Computed values

single Cr atom on freestanding InSe monolayer with one Se vacancy in the top Se layer
functional: rev-vdW-DF2 on r2SCAN+rVV10 geometries
remark: not checked against measurements; a trap on the path costs more to leave; from below, a trap on the path costs more to leave
top-to-bottom penetration barrier (E_b) from the as-landed adsorbed state: 0.69 eV
through-sheet diffusion barrier from below, starting at the landing site: 0.39 eV

single V adatom on free-standing monolayer h-BN with an H-terminated six-atom ring vacancy (6 rim atoms, one H each)
functional: HSE06+rVV10 on r2SCAN+rVV10 geometries
remark: not checked against measurements
out-of-plane migration barrier through the layer from the landing site: 0.60 eV

Bi adatom on free-standing DV-graphene with 4 rim C atoms exchanged for O
functional: rev-vdW-DF2 on r2SCAN+rVV10 geometries
remark: not checked against measurements; assumes that the spin changes freely
out-of-plane migration barrier through the layer from the landing site: 1.97 eV

one Na atom on free-standing pristine monolayer MoS2 in the 1H phase, under 4% biaxial tension
functional: RPBE on r2SCAN+rVV10 geometries
remark: not checked against measurements
out-of-plane migration barrier through the layer from the landing site: 5.74 eV

one Li atom on free-standing pristine monolayer GaS
functional: r2SCAN+rVV10
remark: not checked against measurements
out-of-plane migration barrier through the layer from the landing site: 1.16 eV

single Ni adatom on a free-standing pristine 1T-TiS2 monolayer
functional: RPBE on r2SCAN+rVV10 geometries
remark: not checked against measurements
out-of-plane migration barrier through the layer from the landing site: 2.05 eV

Cs/1H-MoSe2 free-standing monolayer with one Se2 double vacancy, both Se atoms of a column removed (one Cs atom)
functional: RPBE on r2SCAN+rVV10 geometries
remark: not checked against measurements; assumes that the spin changes freely
out-of-plane migration barrier through the layer from the landing site: 6.24 eV

isolated Sr atom on a suspended pristine 1H-TaS2 monolayer
functional: RPBE on rev-vdW-DF2 geometries
remark: not checked against measurements
out-of-plane migration barrier through the layer from the landing site: 6.56 eV